Calculated properties

SiC (P3m1) by TPSS -> calculated E_g^dir 2.965 eV; vs experiment: SiC (3C, F-43m): smallest direct gap 6.0 eV (298 K)
AlCaCl6 (Fm-3m) by r2SCAN -> calculated band gap E_g 0.0 eV